Simulation summary

| Compound | Space group | Theory | Remark | Result |
|---|---|---|---|---|
| Cd5S2Se2Te | C2/m, no. 12 | OFR2 | doubtful: it includes the strain energy of another functional's geometry | formation energy -0.55 eV/atom |
| Cd2Fe3Ge | R-3m, no. 166 | PET-OMat-S (machine-learned potential) | without LO-TO splitting | highest zone-center phonon 291 cm-1 |